First-principles data

r2SCAN predicts that an O atom (bonded to 3 In; 3.53 Å from the defect) at an O vacancy holding one H (charge -1; as H on metal; the missing O was bonded to 3 Ga; nearest metals Ga at 1.6 Å, In at 2.2 Å, Ga at 2.3 Å, Ga at 2.9 Å and Ga at 3.4 Å) in amorphous oxide of In and Ga in the atomic ratio 1:2 (remark: such values missed their lab check; a learned potential made the glass; metals trap two of the electrons, and in HSE06 such forms are almost never as stable as charge +1; the sign means little, as η is near 1) has a C_Q (e²qQ/h) of ¹⁷O of 5.34 MHz and a quadrupolar asymmetry parameter ηQ of 0.93.